DFT results

* Ti6Ge [No. 11]: DFT (r2SCAN) mass per unit volume 5.15 g/cm³, decomposition energy ΔEd (compound minus competing phases) 50 meV per atom, crystal binding energy relative to isolated atoms 4.81 eV per atom, N(EF) 0.70 per eV per atom
* Y2Sr2Se5 [No. 58]: DFT (r2SCAN) mass per unit volume 4.83 g/cm³, decomposition energy ΔEd (compound minus competing phases) 16 meV per atom, crystal binding energy relative to isolated atoms 5.00 eV per atom
* Sc2Ba3P4 [No. 166]: DFT (r2SCAN) mass per unit volume 3.43 g/cm³, decomposition energy ΔEd (compound minus competing phases) 315 meV per atom, crystal binding energy relative to isolated atoms 4.22 eV per atom, N(EF) 0.60 per eV per atom
* YZr3O3N3 [I213]: DFT (r2SCAN) mass per unit volume 5.57 g/cm³, decomposition energy ΔEd (compound minus competing phases) 62 meV per atom, crystal binding energy relative to isolated atoms 7.13 eV per atom